transition-state theory on rev-vdW-DF2//r²SCAN+rVV10 (no better than guessing on published processes) gives the initial uptake of hydridodimethylaluminium with no inhibitor on clean Cu(111) vs. SiOCH modelled as methylated a-SiO₂ with 2.8 Si-CH₃/nm² and 1.4 OH/nm² (p_precursor = 10 Pa) (remark: this method missed its lab check on sticking probabilities; first steps on ideal surfaces, not a film's selectivity; one patch of a glass that a learned potential made; the slab may have a lower form; this approach missed its lab check on selectivity; uptake on Cu(111) may be too high) a log10 of the Cu(111)/SiOCH uptake rate ratio at 150 °C of 0.0, a log10 of the Cu(111)/SiOCH uptake rate ratio at 250 °C of 0.0 and a log10 of the Cu(111)/SiOCH uptake rate ratio at 350 °C of 0.3.